Ba2Sr2CuAsS3 (P63/mmc); DFT-r2SCAN; mean atomic volume: 28.1 Å³ per atom
AgAl2Br8 (C2/m); r2SCAN+rVV10; mean atomic volume: 31.4 Å³ per atom
NaPd2GaSe4 (I-42d); DFT-HSE06; mean atomic volume: 28.7 Å³ per atom
ScGeS (P4/nmm); DFT-r2SCAN; mean atomic volume: 18.2 Å³ per atom
Mg5TeSe4 (R3m); HSE06+D3; mean atomic volume: 20.4 Å³ per atom
Cu16PdIn8Al8S31 (P1); r2SCANh; mean atomic volume: 19.7 Å³ per atom
W17InAs2 (P4/mmm); DFT-r2SCAN; mean atomic volume: 17.1 Å³ per atom
Na8Mg9Al6SiP16 (P1); DFT-r2SCAN; mean atomic volume: 20.8 Å³ per atom
Fe5SiN6 (C2); DFT-r2SCAN; mean atomic volume: 10.7 Å³ per atom
Mg3ZnS4 (Pmn21); DFT-r2SCAN; mean atomic volume: 21.8 Å³ per atom
LiGeSeS (P-1); r2SCAN+D4; mean atomic volume: 22.2 Å³ per atom
CsSrRu4As4 (P4/mmm); DFT-r2SCAN; mean atomic volume: 22.2 Å³ per atom